First-principles data

[r²SCAN+rVV10] tin(II) oxide carbodiimide (No. 56): cell volume per atom = 16 Å³ per atom